Computed values

* metal-ferroelectric-metal stack of (001)-oriented P4mm PbZr0.5Ti0.5O3 and Ir(001) electrodes at zero bias, 16 cation planes thick, ending in (Zr,Ti)O2 below and PbO above, ordered alloy, fcc Ir strained to fit the film, abrupt single-domain model, polarized toward the top interface: r2SCAN+rVV10 (remark: the same calculation in HSE06 missed its lab check) electron Schottky barrier height with polarization pointing away from the interface 1.23 eV, n-type SBH (polarization into the interface) 1.45 eV, hole barrier Φh at the interface with negative bound polarization charge 1.57 eV, hole Schottky barrier height with polarization pointing toward the interface 1.35 eV
* short-circuited Mo(110)/Hf0.5Zr0.5O2(001)/Mo(110) capacitor with a polar Pca2_1 film, 8 cation planes thick, ordered alloy, bcc Mo strained to fit the film, single domain, polarization counted from cubic fluorite, with Sn in place of all the outermost cations at its top interface, polarized toward the top interface: LDA on r2SCAN+rVV10 geometries (remark: the same calculation in HSE06 missed its lab check; an interface reacted) electron Schottky barrier height with polarization pointing away from the interface 1.32 eV, n-type SBH (polarization into the interface) 1.51 eV, hole barrier Φh at the interface with negative bound polarization charge 2.69 eV, hole Schottky barrier height with polarization pointing toward the interface 2.50 eV
* a shorted capacitor of polar (Pca21) Hf0.5Zr0.5O2 (001) between O-ended IrO2(100) electrodes, 8 cation planes thick, ordered alloy, rutile IrO2 strained to fit the film, abrupt single-domain model, polarization counted from cubic fluorite, with 1/2 O removed for each outermost cation at its top interface, polarized toward the top interface: LDA on r2SCAN+rVV10 geometries (remark: the same calculation in HSE06 missed its lab check; an electrode reconstructed; the film became distorted at an interface) electron Schottky barrier height with polarization pointing away from the interface 3.09 eV, n-type SBH (polarization into the interface) 1.36 eV, hole barrier Φh at the interface with negative bound polarization charge 0.89 eV, hole Schottky barrier height with polarization pointing toward the interface 2.62 eV
* short-circuited Ta(110)/ZrO2(001)/Ta(110) capacitor with a polar Pca2_1 film, 8 cation layers thick, bcc Ta strained to match the film, single domain with abrupt interfaces, polarization relative to cubic fluorite: r2SCAN+rVV10 (remark: the same calculation in HSE06 missed its lab check) electron Schottky barrier height with polarization pointing away from the interface 0.95 eV, n-type SBH (polarization into the interface) 1.43 eV
* wurtzite Al0.67Sc0.33N(0001) film sandwiched between two Pt(111) electrodes under short-circuit boundary conditions, 8 cation planes thick, ordered alloy with zigzag chains of the rarer cation, fcc Pt strained to fit the film, single domain, with In in place of all the outermost cations at its top interface, polarized toward the top interface: spin-polarized r2SCAN+rVV10 on geometries relaxed without spin (remark: the same calculation in HSE06 missed its lab check; a band edge is near the Fermi level in r2SCAN+rVV10, so carriers may spill into the film) electron Schottky barrier height with polarization pointing away from the interface 2.00 eV, n-type SBH (polarization into the interface) 3.37 eV, hole barrier Φh at the interface with negative bound polarization charge 1.44 eV, hole Schottky barrier height with polarization pointing toward the interface 0.07 eV
* short-circuited W(110)/ZrO2(001)/W(110) capacitor with a polar Pca2_1 film, 8 cation planes thick, bcc W strained to fit the film, abrupt single-domain model, polarization counted from cubic fluorite, with 1 O removed for each outermost cation at its top interface, polarized toward the top interface: HSE06 band edges on the r2SCAN+rVV10 line-up (remark: this method missed its lab check) electron Schottky barrier height with polarization pointing away from the interface 1.79 eV, n-type SBH (polarization into the interface) 0.90 eV, hole barrier Φh at the interface with negative bound polarization charge 3.77 eV, hole Schottky barrier height with polarization pointing toward the interface 4.66 eV
* a shorted capacitor of polar (Pca21) Hf0.5Zr0.5O2 (001) on Ti-ended TiN(111) and under Ta(110), 8 cation planes thick, ordered alloy, rock-salt TiN and bcc Ta strained to fit the film, abrupt single-domain model, polarization counted from cubic fluorite, polarized away from the top interface: r2SCAN+rVV10 (remark: the same calculation in HSE06 missed its lab check; the film became distorted at an interface) electron Schottky barrier height with polarization pointing away from the interface 1.05 eV, n-type SBH (polarization into the interface) 0.40 eV, hole barrier Φh at the interface with negative bound polarization charge 3.53 eV, hole Schottky barrier height with polarization pointing toward the interface 4.18 eV
* metal-ferroelectric-metal stack of (001)-oriented P4mm PbZr0.5Ti0.5O3 and Cu(001) electrodes at zero bias, 16 cation planes thick, ending in (Zr,Ti)O2 below and PbO above, ordered alloy, fcc Cu strained to fit the film, single domain, polarized away from the top interface: PBEsol with a finer k-mesh on r2SCAN+rVV10 geometries (remark: the same calculation in HSE06 missed its lab check; an interface reacted; a band edge may be pinned at the Fermi level) electron Schottky barrier height with polarization pointing away from the interface 0.83 eV, n-type SBH (polarization into the interface) 0.19 eV, hole barrier Φh at the interface with negative bound polarization charge 1.57 eV, hole Schottky barrier height with polarization pointing toward the interface 2.21 eV
* WZ AlN(0001) between (0001)-oriented ruthenium plates with no voltage across them, 8 cation planes thick, hcp Ru strained to fit the film, abrupt single-domain model, with 2/3 N added for each outermost cation at its top interface, polarized toward the top interface: RPBE on r2SCAN+rVV10 geometries (remark: the same calculation in HSE06 missed its lab check) electron Schottky barrier height with polarization pointing away from the interface 2.67 eV, n-type SBH (polarization into the interface) 2.61 eV, hole barrier Φh at the interface with negative bound polarization charge 1.67 eV, hole Schottky barrier height with polarization pointing toward the interface 1.73 eV
* a shorted capacitor of polar (Pca21) Hf0.5Zr0.5O2 (001) between Ti-ended TiN(111) electrodes, 8 cation planes thick, ordered alloy, rock-salt TiN strained to fit the film, abrupt single-domain model, polarization counted from cubic fluorite, with 1/2 O removed for each outermost cation at its top interface, polarized toward the top interface: PBEsol on r2SCAN+rVV10 geometries (remark: the same calculation in HSE06 missed its lab check; the film became distorted at an interface) electron Schottky barrier height with polarization pointing away from the interface 0.84 eV, n-type SBH (polarization into the interface) 0.35 eV
* a shorted capacitor of polar (Pca21) Hf0.5Zr0.5O2 (111) between Ru(0001) electrodes, 6 cation planes thick, ordered alloy, hcp Ru strained to fit the film, abrupt single-domain model, polarization counted from cubic fluorite, with Hf in place of all the outermost cations at its top interface, polarized away from the top interface: r2SCAN+rVV10 (remark: the same calculation in HSE06 missed its lab check) electron Schottky barrier height with polarization pointing away from the interface 1.76 eV, n-type SBH (polarization into the interface) 2.04 eV, hole barrier Φh at the interface with negative bound polarization charge 2.83 eV, hole Schottky barrier height with polarization pointing toward the interface 2.55 eV
* a shorted capacitor of polar (Pca21) HfO2 (001) between Re(0001) electrodes, 8 cation planes thick, hcp Re strained to fit the film, abrupt single-domain model, polarization counted from cubic fluorite: PBEsol on r2SCAN+rVV10 geometries (remark: the same calculation in HSE06 missed its lab check; the electrode is strained by up to 5.3%) electron Schottky barrier height with polarization pointing away from the interface 1.25 eV, n-type SBH (polarization into the interface) 2.51 eV, hole barrier Φh at the interface with negative bound polarization charge 3.21 eV, hole Schottky barrier height with polarization pointing toward the interface 1.95 eV
* MFM capacitor at 0 V (ferroelectric: Pca21 Hf0.5Zr0.5O2 (001), both electrodes: Si-terminated CoSi2 (001)), 8 cation planes thick, ordered alloy, fluorite-type CoSi2 strained to fit the film, abrupt single-domain model, polarization counted from cubic fluorite, with 1 O added for each outermost cation at its top interface, polarized toward the top interface: PBEsol with a finer k-mesh on r2SCAN+rVV10 geometries (remark: the same calculation in HSE06 missed its lab check; the electrode is strained by up to 5.1%; an electrode reconstructed) electron Schottky barrier height with polarization pointing away from the interface 1.20 eV, n-type SBH (polarization into the interface) 0.93 eV, hole barrier Φh at the interface with negative bound polarization charge 2.82 eV, hole Schottky barrier height with polarization pointing toward the interface 3.09 eV
* m-phase (P21/c) HfO2(001) capacitor with Ru(0001) top and bottom electrodes shorted together, 8 cation planes thick, clamped to the polar phase's lattice, twofold axis a along the polar phase's long axis, hcp Ru strained to fit the film, abrupt single-domain model: LDA on r2SCAN+rVV10 geometries (remark: the same calculation in HSE06 missed its lab check; the electrode is strained by up to 6.4%) electron injection barrier (average of top and bottom contacts) 1.12 eV, ΦBp (mean of top and bottom interfaces) 2.85 eV
* HfN/o-ZrO2/HfN stack in short circuit ((001)-oriented Pca2_1 film, Hf-terminated (111) electrodes), single-domain slab with 8 cation planes, rock-salt-structured HfN strained to match it, abrupt contacts, P = 0 for cubic fluorite: PBEsol with a finer k-mesh on r2SCAN+rVV10 geometries (remark: the same calculation in HSE06 missed its lab check; a band edge is near the Fermi level in r2SCAN+rVV10, so carriers may spill into the film; electrons in the film probably pin an interface's barrier) n-type SBH (polarization into the interface) 0.16 eV
* shorted LaNiO3(001)/PbZr0.5Ti0.5O3(001)/LaNiO3(001) MFM stack (tetragonal P4mm ferroelectric, LaO electrode termination), cation-plane thickness 17, (Zr,Ti)O2 terminations, ordered Zr-Ti alloy, cubic LaNiO3 perovskite electrodes strained to the film, idealized abrupt single-domain model: spin-polarized r2SCAN+rVV10 on geometries relaxed without spin (remark: the same calculation in HSE06 missed its lab check; the electrode is strained by up to 5.1%; sensitive to spin; carriers spilled into the film in r2SCAN+rVV10, so barriers and fields reflect a pinned band edge, not the interface) electron Schottky barrier height with polarization pointing away from the interface 1.86 eV, n-type SBH (polarization into the interface) -0.10 eV, hole barrier Φh at the interface with negative bound polarization charge 0.98 eV, hole Schottky barrier height with polarization pointing toward the interface 2.94 eV